When S bound to the N vacancy in trigonal Ta₂N (space group P3̄1m) (energetically preferred N site, 6 Ta in the coordination shell of S) is calculated with r2SCAN meta-GGA, the shortest sulfur-tantalum distance is 2.32 Å and the distance from S to the nearest ideal N lattice site (vacant) is 0.00 Å.